According to r2SCAN-D4//PBE0-D3(BJ), the gas-phase reaction Zr(CH2SiMe3)Cl3 → ZrCl3 + CH2SiMe3 (remark: not checked against measurements) has an enthalpy of bond dissociation at 298 K of 293.6 kJ/mol.
According to optB88-vdW//rev-vdW-DF2, the reaction Co(CH2CHCH2)* + O* → Co(CH2CHCH)* + OH* on Co(0001) (remark: the same calculation in rev-vdW-DF2 missed its lab check) has an activation barrier with respect to the separately adsorbed reactants of 1.20 eV.
According to scalar-relativistic ωB97M-V, the Ar–Mn pair (neutral atoms, isolated) (CM-frame energies, classical scattering off the repulsive wall of the lowest electronic state found) (remark: not checked against measurements) has a σ_m at 100 eV of 3.24 Å², a σ_m at 300 eV of 1.85 Å², a σ_m at 1000 eV of 0.947 Å² and a σ_m at 3000 eV of 0.442 Å².
According to HSE06 + Boltzmann transport with a constant relaxation time, CaRh2B2 (Fddd) (r2SCAN structure, axes a < b < c) (remark: the same calculation in r2SCAN missed its lab check on Hall coefficients for a constant mean free path) has an ordinary Hall coefficient for B ∥ a and ω_cτ ≪ 1 at 295 K (R_H < 0 for electrons) of 18.8 ×10⁻¹⁰ m³/C, an ordinary low-field Hall coefficient R_H for B ∥ b at 295 K (negative for electrons) of 7.47 ×10⁻¹⁰ m³/C, an ordinary Hall resistivity per unit field ρ_H/B at 295 K for weak B along c (negative for electron-like conduction) of -13.0 ×10⁻¹⁰ m³/C and an orientationally averaged weak-field ordinary Hall coefficient at 295 K of 4.42 ×10⁻¹⁰ m³/C.
According to r2SCAN-D4/SMD//B3LYP-D4, the aqueous cleavage of the Si-Ge bond of Si(GeH3)(OH)2-GeH3 (a cluster model of SiGe) by HF (3 further explicit waters, etchant at 1 mol/L, associative path) (remark: this method missed its lab check; ωB97M-V's barriers for Ge and SiGe are far above those from measured etch rates) has an activation free energy at 25 °C (largest rise from the reactants or any earlier minimum) of 46.5 kJ/mol and a log10 of the pseudo-first-order Eyring rate constant per bond in s⁻¹ at 25 °C and 1 mol/L etchant of 4.7.
At the r²SCAN level, an In atom (bonded to 6 O; to 5 O without the defect; 3.72 Å from the defect) at an O vacancy (charge +2; the missing O was bonded to 1 In, 1 Ga and 1 Zn; nearest metals Ga at 2.1 Å, Zn at 2.1 Å, In at 2.3 Å, In at 3.7 Å and In at 3.8 Å) in amorphous oxide with a metal composition of In:Ga:Zn = 2:1:1 (remark: such values missed their lab check, which had only other elements; a learned potential made the glass) shows a ¹¹⁵In nuclear quadrupole coupling constant (C_Q) of -234 MHz and a quadrupolar asymmetry of 0.82.
At the HSE06 level, H at an interstitial site paired with H at an interstitial site in hexagonal BN (at the measured lattice, charge -1, spin 1/2, about C2h symmetry, nucleus: N with 3 B at 1.44 to 1.46 Å, 3.15 Å from the atom with the most spin, mean of 4 alike) (remark: this charge is never the stable one) shows a principal component of A(¹⁴N) with the smallest absolute value of -0.09 MHz, an intermediate-magnitude principal value of the ¹⁴N hyperfine tensor of -0.26 MHz, a ¹⁴N hyperfine A-tensor eigenvalue with the largest absolute value of 0.63 MHz and a core contribution to A_iso(¹⁴N) of -0.24 MHz.
According to r2SCAN on HSE06 geometries, C on Si's site next to interstitial O in alpha-quartz SiO2 (P3221) (charge -1, spin 1/2, about C1 symmetry, nucleus: Si with 5 O at 1.64 to 1.84 Å, 1.64 Å from the atom with the most spin) (remark: this charge is never the stable one; the isotropic part lacks core polarization) has an A_iso(²⁹Si) of 45.8 MHz and a silicon-29 dipolar hyperfine coupling constant (A∥ − A_iso)/2 of -0.90 MHz.
According to RPBE at r2SCAN's lattice, a Si monovacancy paired with Si-site B in zinc-blende Si0.5Ge0.5 (F-43m) (an ordered alloy, charge -1, Cs symmetry, local vibrational mode: the highest of 3, mainly a stretch of Ge-B) (remark: another spin is lower in r2SCAN) has a harmonic frequency calculated in the 64-atom host supercell with one k-point of 560 cm-1.
According to r2SCAN+rVV10, WF6 adsorbed on the bare (110) facet of Ta (molecular adsorbate, areal density 0.81 nm⁻²) (remark: at best metastable, as a reacted form is lower in r2SCAN+rVV10) has a net QTAIM charge of the adsorbate of -1.41 e, a ΔΦ_ads of 0.28 eV and an absolute Hirshfeld spin moment of the adsorbate of 1.61 μB.
According to transition-state theory on HSE06-D3(BJ)//r2SCAN+rVV10, the reaction N-H* + MoOF4 → N-MoF4(OH)* on AlN(0001), with NH2 on three in four of the top Al atoms and NH3 on the rest (1.00 nm² cell, gas at 10 Pa) (remark: r2SCAN+rVV10 missed its lab check on sticking probabilities; a lower path may exist; includes a surface proton's move; other bonds change too; the polar slab has an unscreened field; with estimated vibrations) has a base-10 logarithm of the unimolecular rate constant from the adsorbed state in s⁻¹ at 250 °C of 7.1.
According to rev-vdW-DF2, RhO(MeCp) adsorbed on Rh(211) has a shortest adsorbate-surface Rh-Rh bond length of 2.57 angstrom, a closest C(ads)–Rh(surf) contact of 2.13 angstrom, a closest O(ads)–Rh(surf) contact of 2.01 angstrom, a longest C-C bond length in the adsorbate of 1.50 angstrom, a maximum Rh-C bond length within the adsorbate of 2.24 angstrom and a Rh-O bond length of the adsorbed species of 2.04 angstrom.
According to LAK with a full core hole on r2SCAN geometries, an O atom (neighbours In at 2.10 Å (which has 5 O), In at 2.16 Å (4 O), In at 2.26 Å (6 O), In at 2.45 Å (6 O); 2.27 Å from the defect) at an O vacancy (charge +2; the missing O was bonded to 3 In; nearest metals In at 2.1 Å, In at 2.2 Å, In at 2.3 Å, In at 3.2 Å and In at 3.3 Å) in amorphous In-Ga-Zn oxide (In:Ga:Zn = 3:1:1) (1 eV broadening, energy scale calibrated to ZnO's measured peak) (remark: such values missed their lab check; a learned potential made the glass) has an O K-edge absorption onset at a cross section of 0.25 Mb of 530.84 eV, a centroid energy of the O K-edge absorption spectrum between 528 and 548 eV of 538.22 eV, an O K-edge XANES peak energy (peak 1 of 3) of 532.4 eV, an absorption peak position E_peak at the O K edge (peak 2 of 3) of 538.6 eV and an oxygen K-edge NEXAFS peak position (3rd peak out of 3) of 541.6 eV.
At the r2SCAN-D4//ωB97X-D3(BJ) level, the gas-phase ligand-exchange reaction Rh(CH2CHCH2)(CO)2 + BH3 → RhH(CO)2 + BH2CH2CHCH2 (remark: not checked against measurements) shows a H(TS) − ΣH(isolated starting reactants) at 298 K for step 1 of 2 on the singlet path of -25.7 kJ/mol.
According to transition-state theory on r2SCAN+rVV10, the reaction [C2H3O2]* + Hf(OiPr)4 → OiPr* + [C2H3O2]Hf(OiPr)3 (Hf(OiPr)4 = tetraisopropoxohafnium) at a full inhibitor layer of acetic acid (bound by AcOH + NH2* → C2H3O2* + NH3; 4.3 per nm²), less one molecule per cell, on a-Si3N4 with 4.3 NH2/nm² and 4.3 NH/nm² (1.16 nm² slab cell, gas phase at 10 Pa) (remark: not checked against measurements; crowded by its periodic images; from a constrained structure, not a true saddle; its edge-sharing tetrahedra may be unusually reactive; one patch of a glass that a learned potential made; the slab has a lower form; with estimated vibrations) has a log10 of the forward prefactor in s⁻¹ at 250 °C, with the adsorbed state as the initial state of 13.1 and a base-10 logarithm of the unimolecular rate constant from the adsorbed state in s⁻¹ at 250 °C of -6.6.
At the B2GP-PLYP-D3(BJ)//ωB97X-D3(BJ) level, the gas-phase DEA reaction GaCl(NH2) + e⁻ → Ga(NH2) + Cl⁻ (remark: not checked against measurements) shows a thermodynamic energy threshold E_thr at 0 K of -1.08 eV.
At the transition-state theory on ωB97M-V//r2SCAN+rVV10 level, the reaction [C4H9S]* + MoO2Cl2 → Cl* + [C4H9S]MoO2Cl at a full inhibitor layer of butanethiol (bound by BuSH + OH* → C4H9S* + H2O; 3.3 per nm²), less one molecule per cell, on amorphous HfO2 with 6.7 OH per nm² (1.19 nm² cell, gas at 10 Pa) (remark: not checked against measurements; from a constrained structure, not a true saddle; one patch of a glass that a learned potential made; the constraint may raise the top; with estimated vibrations) shows an Arrhenius activation energy at 400 °C, relative to the adsorbed state of 0.41 eV, a base-10 logarithm of the unimolecular rate constant from the adsorbed state in s⁻¹ at 400 °C of 10.1, a log10 of the backward rate constant (s⁻¹) at 400 °C of 11.8 and a log10 of the reaction probability per impingement at T = 400 °C of -0.3.
At the harmonic transition-state theory on optB88-vdW//rev-vdW-DF2 level, the decomposition of chemisorbed or physisorbed SiClF2 to surface-bound SiClF and F on Ni/Si-terminated NiSi(111) (remark: the same calculation in rev-vdW-DF2 missed its lab check on barriers) shows a log10 of the forward rate constant in s⁻¹ at 200 °C of 5.0, a log10 of the forward rate constant in s⁻¹ at 300 °C of 6.4, a log10 of the forward rate constant in s⁻¹ at 400 °C of 7.3 and a log10 of the reverse rate constant in s⁻¹ at 300 °C, per site at unit coverages of 3.6.
At the HSE06 level, Ga-site Sc in CuAu-I Ga0.5Al0.5As (atomically ordered alloy, each species in equilibrium with its pure elemental phase) (remark: a hybrid suits this metal reservoir poorly; not checked against measurements) shows a formation energy with the Fermi level at midgap of -0.71 eV, a defect charge state q (E_F at midgap) of 0.00 e and a formation energy at the VBM for charge state 0 of -0.71 eV.
According to r2SCAN+rVV10 + harmonic transition-state theory on rescaled r2SCAN geometries and vibrations, diffusion of interstitial F in Al3Ru2 (I4/mmm) (fastest diffusion direction, in the (001) plane, p(HF) = p(H2) = 1 bar, assuming a dilute solution and no compound formation) (remark: not checked against measurements; the barrier differs much at the rougher settings that chose the path) has a common logarithm of the permeability coefficient in atoms per metre per second at 100 °C of -23.2, a common logarithm of the permeability coefficient in atoms per metre per second at 400 °C of -5.1 and a common logarithm of the permeability coefficient in atoms per metre per second at 800 °C of 3.5.
According to rev-vdW-DF2//r2SCAN+rVV10, the ligand transfer F* + Hhfac → hfac* + HF, which hands hfac to a top In atom (originally bonded to 3 O and 3 F) on fluorinated (111) facet of bixbyite In2O3 carrying 3.4 F per square nanometre (1.78 nm² supercell) (remark: not checked against measurements; the ligand ends on another atom) has a reaction energy from the separated reactants to the separated products of -0.15 eV.
At the CCSD(T)//ωB97X-D3(BJ) level, the gas-phase dissociative electron attachment e⁻ + MoH2F2 → MoH2F + F⁻ (remark: not checked against measurements; a ground state's spin is unsure) shows a thermodynamic energy threshold E_thr at 0 K of 2.03 eV.
According to transition-state theory on rev-vdW-DF2//r2SCAN+rVV10, the reaction MoO2Cl2 → MoO2Cl* + Cl* at a full inhibitor layer of 1,2,4-triazole (bound by triazole → C2H3N3*; 2.6 per nm²) on bare (110) face of molybdenum (1.54 nm² slab cell, gas phase at 10 Pa) (remark: not checked against measurements; with estimated vibrations) has an Arrhenius activation energy at 400 °C, relative to the adsorbed state of 1.35 eV, a base-10 logarithm of the unimolecular rate constant from the adsorbed state in s⁻¹ at 400 °C of 3.1, a log10 of the backward rate constant (s⁻¹) at 400 °C of 1.7 and a log₁₀ of the forward reaction rate per surface site (s⁻¹) at 400 °C, back reaction ignored of 3.1.
According to r2SCAN-D4//ωB97X-D3(BJ), electron-impact ion-pair formation from gas-phase SiFCl2Br giving SiFClBr⁺ and Cl⁻ (remark: not checked against measurements) has a thermodynamic energy threshold E_thr at 0 K of 9.20 eV.
At the harmonic transition-state theory on r2SCAN+rVV10//rev-vdW-DF2 level, the dissociation of adsorbed cyclo[CH2CHCHCHCHCH] into adsorbed C6H6 and H on the Ru(10-11) surface (remark: the same calculation in rev-vdW-DF2 missed its lab check on barriers; the saddle is mainly another motion than the bond's breaking) shows a log10 of the forward rate constant in s⁻¹ at 200 °C of 10.6, a log10 of the forward rate constant in s⁻¹ at 300 °C of 10.9, a log10 of the forward rate constant in s⁻¹ at 400 °C of 11.1 and a log10 of the reverse rate constant in s⁻¹ at 300 °C, per site at unit coverages of 2.0.
According to binary-encounter-Bethe (BEB) theory on Hartree-Fock orbitals with an ωB97M-V threshold, gaseous IrO2I (name: iododioxoiridium) (remark: not checked against measurements; Hartree-Fock's electronic state may differ from DFT's) has a maximum total electron-impact ionization cross section of 11.1 Å² and an incident electron energy at maximum ionization cross section of 78 eV.
According to HSE06+rVV10 on r2SCAN+rVV10 geometries, Pd adatom on free-standing 1H-MoS2 monolayer with a θ = 21.8° 5-7 tilt GB featuring Mo-Mo bonds (remark: not checked against measurements) has a barrier to cross the sheet from its landing position of 1.96 eV.
At the PBEsol + non-self-consistent spin-orbit coupling on rescaled r2SCAN geometries level, a free-standing 0.93 nm diameter [110] nanowire of NbP (I41md) (20 atoms per repeat, as Nb10P10) (remark: partly reconstructed from the ideal cut; functionals differ widely on its moments) shows a N(E_F) of 0.788 states/(eV atom).
At the HSE06 + Boltzmann transport with a constant mean free path level, Os3Sn7 (Im-3m) (r2SCAN-optimized geometry) (remark: the same calculation in r2SCAN missed its lab check) shows an apparent carrier concentration from the magnitude of the mean Hall coefficient at 295 K of 0.701 ×10²² cm⁻³ and a Hall mobility per nanometre of carrier mean free path (T = 295 K) of 3.74 cm2/V·s.
According to rev-vdW-DF2, the reaction SiH2* → SiH* + H* on Si-terminated PtSi(011) (axes b < a < c) has a length of the breaking Si-H bond in the transition state of 1.89 angstrom, an imaginary frequency of the transition state (magnitude, rigid slab) of 478 cm-1, a Q_ads^TS (Bader, net) of 0.08 e and a ZPE(TS) − ZPE(reactant state) of -0.10 eV.
At the RPBE level, an Al monovacancy in AlOs (Pm-3m) (remark: the same calculation in r2SCAN missed its lab check on diffusion in compounds; its lowest form is Os vacancy plus Os on Al's site; uses lower magnetic states in which it wasn't relaxed) shows an effective formation energy at 300 °C and exact stoichiometry of 1.94 eV.
According to PBEsol on rescaled r2SCAN geometries, a freestanding [001]-oriented nanowire, 0.63 nm in diameter, of AlTi (P4/mmm) (indices of the four-atom cell, 8 atoms per repeat, as Al4Ti4) has a N(E_F) of 0.754 states/(eV atom).